* AlAs, substitutional silicon on the arsenic site, defect charge of -1: DFT-r2SCAN distance from Si to Al (the 4 nearest Al) 2.40 Å, stretching force constant between Si and Al (the 4 nearest Al) 7.5 eV/Å²
* AlN, substitutional silicon on the nitrogen site, defect charge of -1: DFT-PBEsol distance from Si to Al (the 3 nearest Al) 2.18 Å, stretching force constant between Si and Al (the 3 nearest Al) 15.3 eV/Å², distance from Si to Al (the 4th nearest Al) 2.23 Å, stretching force constant between Si and Al (the 4th nearest Al) 12.1 eV/Å²